| compound | case | method | d(Si–Si) for the bond to the leaving group [Å] |
|---|---|---|---|
| intermediate in the aqueous oxidation of the Si-Si bond of Si(OH)-Si across the dimer of a nine-atom cage cut from Si(100) and capped with H (a cluster model of silicon) by H2O2 | 3 further explicit waters, etchant at 1 mol/L, multistep oxidation; at this point: adduct | B3LYP-D4/C-PCM | 2.401 |